clean W(110), reaction Hf(NMe2)4 → C8H23HfN4* + H* (by C-H scission; Hf(NMe2)4 = tetrakis(dimethylamido)hafnium) at a full inhibitor layer of butanoic acid (bound by nPrCOOH → C4H7O* + O* + ½ H2; 4.0 per nm²), less one molecule per cell,, lateral cell area: 1.48 nm² by r2SCAN+rVV10 => reacting C-H distance at the transition state 1.69 Å, reacting H-W distance at the transition state 1.98 Å, reacting C-W distance at the transition state 3.31 Å
clean Ru(0001), reaction HfCp(NMe2)3 → C11H22HfN3* + H* (by C-H scission; HfCp(NMe2)3 = (cyclopentadienyl)tris(dimethylamido)hafnium) at a full inhibitor layer of 2,2,6,6-tetramethyl-3,5-heptanedione (enol) (bound by Hthd → C11H19O2* + ½ H2; 1.9 per nm²), lateral cell area: 1.57 nm² by r2SCAN+rVV10 => reacting C-H distance at the transition state 1.77 Å, reacting H-Ru distance at the transition state 1.84 Å, reacting C-Ru distance at the transition state 3.53 Å
bare Cu(111), reaction Ru(EtCp)2 → C14H17Ru* + H* (by C-H scission; Ru(EtCp)2 = bis(ethylcyclopentadienyl)ruthenium) at a full inhibitor layer of HCOOH (bound by HCOOH → CHO2* + ½ H2; 6.7 per nm²), 1.48 nm² cell by r2SCAN+rVV10 (remark: an unconfirmed saddle; the inhibitors move aside, over an unknown barrier) => reacting C-H distance at the transition state 1.90 Å, reacting H-Cu distance at the transition state 1.56 Å, reacting C-Cu distance at the transition state 2.13 Å